Calculated properties

compound & symmetry & system & theory & remark & work function [eV] & experiment \\
\hline
CoNiGeSi & P21 & (100) surface, t_film = 9.1 Å & DFT-PBE & - & 4.53 & - \\
HfZrSe3Te & Pm & sheet, 2 monolayers & PBE+D3(BJ) & - & 4.95 & - \\
nickel silicide NiSi & - & (001) film, roughly 14 Å in thickness, outermost Ni sites occupied by Co & DFT (LDA) & - & 4.55 & - \\
cobalt selenide CoSe & P4/nmm & sheet, 1 layer thick & PBE+D3(BJ) & - & 4.25 & - \\
zirconium titanium silicide ZrTiSi2 & - & (100) film, thickness ≈ 7 Å, indices referred to the ordered cell, Ta substituted for the outermost Ti & DFT-r2SCAN & - & 3.87 & - \\
CsCl-type HfCo & - & (110) surface, t_film = 11.2 Å & DFT-PBE & - & 3.93 & - \\
tungsten telluride WTe2 & - & neutral vacant Te site (site 1 of 2) in a sheet, 36-atom supercell & DFT-PBE & - & 4.45 & - \\
Ni2In3 intermetallic & P-3m1 & (0001) surface, t_film = 21.1 Å & WC & - & 4.24 & - \\
MgZrRuGa intermetallic & F-43m & (110) surface, t_film = 9.1 Å & DFT-PBEsol & - & 3.59 & - \\
LiMg2Pt intermetallic & Fm-3m & (110) surface, t_film = 9.0 Å & DFT-PBEsol & - & 3.92 & - \\
HfPtSe3Te & Pm & sheet, 2 layers & DFT (LDA) & doubtful & 5.09 & - \\
TiTaRu2 intermetallic & Fm-3m & (110) surface, t_film = 8.8 Å & DFT-PBE & - & 4.52 & - \\
lithium zinc germanide Li2ZnGe & F-43m & (110) surface, t_film = 8.6 Å & DFT (LDA) & - & 3.63 & - \\
nickel germanide Ni2Ge & P63/mmc & (11-20) surface, t_film = 4.0 Å & DFT-PBEsol & - & 4.84 & - \\
GaAl2 intermetallic & - & (001) film, ≈9-Å-thick layer, film plane {111} in the underlying cubic frame & WC & - & 4.03 & - \\
Nb2AsP & Imm2 & (010) surface, t_film = 5.1 Å & PW91 & - & 4.51 & - \\
Ni2MnFe & P4/mmm & (110) surface, 7.4 Å film & DFT (LDA) & - & 4.41 & - \\
CuIn2 & C2/m & (010) surface, 3.5 Å film & RPBE & - & 3.68 & - \\
hafnium nickel silicide HfNiSi & F-43m & (110) surface, t_film = 10.1 Å & rev-vdW-DF2 & - & 4.23 & - \\
tungsten molybdenum silicide W2MoSi6 & Fmmm & (010) surface, t_film = 7.9 Å & DFT-PBEsol & - & 4.51 & - \\
TaAg3 intermetallic & Pm-3m & (111) surface, t_film = 4.8 Å & DFT-PBE & - & 4.18 & - \\
ThCr2Si2-type BaRu2As2 & - & (101) surface, t_film = 7.8 Å & DFT-PBE & - & 4.16 & - \\
tungsten molybdenum silicide WMoSi4 & P21/m & (010) surface, t_film = 6.8 Å & DFT-r2SCAN & - & 4.25 & - \\
TaNbCN & R3m & (11-20) surface, t_film = 9.5 Å & DFT-r2SCAN & - & 3.77 & - \\
hafnium titanium nitride HfTi2N3 & P-3m1 & (10-10) surface, t_film = 10.6 Å & DFT-PBEsol & - & 4.09 & - \\
nickel phosphide NiP & Pbca & (010) surface, t_film = 3.4 Å & DFT-PBE & - & 5.22 & - \\
1T-Nb2CS2 & P-3m1 & sheet, 1 layer & PBE+D3(BJ) & - & 5.59 & - \\
NiAl2 intermetallic & P21/m & (010) surface, t_film = 7.0 Å & DFT-PBE & - & 4.20 & - \\
Ti2AlN MAX phase & - & (11-20) surface, t_film = 4.5 Å & DFT-PBE & - & 3.69 & - \\
barium strontium silicide BaSrSi4 & I-4m2 & (100) surface, t_film = 6.7 Å & DFT-PBEsol & - & 3.28 & - \\
hafnium tantalum telluride HfTaTe4 & - & Hf-site Sc in a sheet, 16.7% Sc-doped & DFT-PBE & - & 4.52 & - \\
ε-TaN & P-62m & (10-10) surface, t_film = 7.5 Å & DFT-PBEsol & - & 4.40 & TaN (phase not stated): work function = 4.3 eV (film, approximate, gate metal) \\